Simulation summary

- Hf2InTe4 (P2/m), neutral Vac_{Te} (5-fold site), 28-atom simulation cell: optB88-vdW density of states within about 0.4 eV of the Fermi level 0.430 states/eV per atom
- PbC4O4 (I41/amd), neutral C vacancy (2-fold site), 36-atom cell, from the pure elements: r2SCAN+rVV10 defect formation energy 1.64 eV
- YbCoIn5 (P4/mmm), neutral Vac_{In} (11-fold site), 28-atom simulation cell: DFT-PBEsol (remark: doubtful: the average over energy may be far from the value at the Fermi level itself, and can even change the other way) density of states within about 0.4 eV of the Fermi level 1.607 states/eV per atom
- VCl2I (Cmcm): r2SCAN+rVV10 density of states within about 0.4 eV of the Fermi level 0.391 states/eV per atom, spin polarisation near the Fermi level 99.55 %, largest spin moment on one atom 1.864 μB
- Ag2NiAu (Cmmm): AM05 density of states within about 0.4 eV of the Fermi level 0.969 states/eV per atom
- Au5Ga2Sn2 (P-1): PET-MAD-S 1.6 (machine-learned potential) volume 20.3 Å³ per atom
- Pt2NiZn (I4/mmm): DFT-PBEsol volume 13.4 Å³ per atom
- ZrAu6Ag (C2/m), neutral Vac_{Au} (next to 1 Ag, 8 Au and 3 Zr), 32-atom cell, μi = μi(pure element): PET-MAD-S 1.6 (machine-learned potential) defect formation energy 0.92 eV